zircon-type gadolinium orthovanadate by hybrid DFT (HSE06) (remark: the magnetic order is undecided) -> total magnetic moment per atom 0.00 μ_B/atom
Sr4Ga2O6Te in I4/mmm by r²SCAN+rVV10 -> total magnetic moment per atom 0.00 μ_B/atom
Zr2Fe3Ni in P63/mmc by DFT (r2SCAN) (remark: the magnetic order is undecided) -> total magnetic moment per atom 0.00 μ_B/atom
Be4HgTe5 in I-4m2 by DFT (r2SCAN) -> total magnetic moment per atom 0.00 μ_B/atom
AlCo2Nd2 in P4/mbm by DFT (r2SCAN) (remark: 4f moments left out) -> total magnetic moment per atom 0.00 μ_B/atom
SnMo6S8 in R-3 by DFT (r2SCAN) -> total magnetic moment per atom 0.00 μ_B/atom
La4O5(O2) in Iba2 by DFT (r2SCAN) -> total magnetic moment per atom 0.00 μ_B/atom
C18InSi17Ta36 in Cm by DFT (r2SCAN) -> total magnetic moment per atom 0.00 μ_B/atom
HoNi6Pt24Pb in P4/mmm by DFT (r2SCAN) (remark: 4f moments left out; the magnetic order is undecided) -> total magnetic moment per atom 0.23 μ_B/atom
AlC2ClNb2Sc2 in P63/mmc by DFT (r2SCAN) -> total magnetic moment per atom 0.00 μ_B/atom
Mo2S7 in P3m1 by r²SCAN+rVV10 -> total magnetic moment per atom 0.00 μ_B/atom
AgCsGeP4Zn in I-4 by r²SCAN+rVV10 -> total magnetic moment per atom 0.00 μ_B/atom
D024 HfPd3 in P63/mmc by DFT (r2SCAN) -> total magnetic moment per atom 0.00 μ_B/atom
TiAuB in P-3m1 by DFT (r2SCAN) -> total magnetic moment per atom 0.00 μ_B/atom
AsGa36N35 in Pm by DFT (r2SCAN) -> total magnetic moment per atom 0.00 μ_B/atom
Hg2Tl7 in P-3m1 by r²SCAN+rVV10 -> total magnetic moment per atom 0.00 μ_B/atom
Mo3N6Ta in P63/mcm by DFT (r2SCAN) -> total magnetic moment per atom 0.00 μ_B/atom
TiSi15C16 in P3m1 by r²SCANh -> total magnetic moment per atom 0.00 μ_B/atom
GaAlAs2O8 in P-31m by r²SCAN+rVV10 -> total magnetic moment per atom 0.00 μ_B/atom
IN3Sb12Zr20 in P-31m by DFT (r2SCAN) -> total magnetic moment per atom 0.00 μ_B/atom
AuFe5Pt4 in P4/m by DFT (r2SCAN) -> total magnetic moment per atom 1.74 μ_B/atom
Nb31S4Se4 in C2/m by DFT (r2SCAN) -> total magnetic moment per atom 0.00 μ_B/atom
Cd4ZnS5 in R3m by DFT (r2SCAN) -> total magnetic moment per atom 0.00 μ_B/atom
Al3BaIr3Zr2 in P4/nmm by DFT (r2SCAN) -> total magnetic moment per atom 0.00 μ_B/atom